First-principles data

At the bond-order (force field) level, wurtzite gallium arsenide ((112̄0) in-plane biaxial strain of -1.5%) shows a strain energy of 4.711 meV per atom and a mean in-plane stress (negative in compression) of -2.234 GPa. According to r²SCAN, LiYbAg2Sb2 (space group P-3m1) (+3% biaxial strain in the (0001) plane, other dimensions held) (remark: doubtful) has a strain energy of 16.98 meV per atom. At the PET-MAD-S 1.6 (machine-learned potential) level, Au₂Cu (space group Cmcm, no. 63) ((001) in-plane biaxial strain of +2%) shows a strain energy of 4.525 meV per atom and a mean in-plane stress (negative in compression) of 2.210 GPa. At the LDA level, MgCd3SeTe3 (space group P3m1) (-1.2% biaxial strain in the (0001) plane) shows a strain energy of 2.846 meV per atom and a mean in-plane stress (negative in compression) of -0.937 GPa. At the PET-MAD-S 1.6 (machine-learned potential) level, C₃Cr₂Lu₂ (space group C2/m, no. 12) ((100) in-plane biaxial strain of -1.6%) shows a strain energy of 4.543 meV per atom and a mean in-plane stress (negative in compression) of -3.691 GPa. According to GAM, delafossite silver indium oxide (space group R3̄m, no. 166) (-3% (112̄0) biaxial strain, out-of-plane dimension fixed) has a strain energy of 25.90 meV per atom and a mean in-plane stress (negative in compression) of -9.139 GPa. At the PBEsol level, BaRh₃Zn₂ (space group P6/mmm, no. 191) (-3.6% (0001) biaxial strain, out-of-plane dimension fixed) shows a strain energy of 45.78 meV per atom and a mean in-plane stress (negative in compression) of -12.19 GPa. According to AM05, AlB2-type chromium diboride ((0001) in-plane biaxial strain of -1%) (remark: doubtful) has a strain energy of 2.631 meV per atom and a mean in-plane stress (negative in compression) of -6.003 GPa. At the MACE-MPA-0 (machine-learned potential) level, Ba₂Cl₂PTl (space group P6̄m2, no. 187) (-2.25% axial strain along [11̄00] at fixed cross-section) shows a strain energy of 2.312 meV per atom and a uniaxial stress (+ tensile, − compressive) of -0.918 GPa. At the PBEsol level, BaCd₂P₂ (space group P3̄m1, no. 164) ((112̄0) in-plane biaxial strain of -1.5%) shows a strain energy of 4.545 meV per atom and a mean in-plane stress (negative in compression) of -1.907 GPa. According to MACE-MPA-0+D3(BJ) (machine-learned potential), 51R-silicon carbide (+2.4% uniaxial deformation along [0001]) has a strain energy of 9.890 meV per atom and a uniaxial stress (+ tensile, − compressive) of 12.52 GPa. According to PET-OMat-S (machine-learned potential), SrCaTe4 (space group P4/nbm) (+1.6% uniaxial strain along [110], other dimensions held) has a strain energy of 2.274 meV per atom and a uniaxial stress (+ tensile, − compressive) of 1.325 GPa.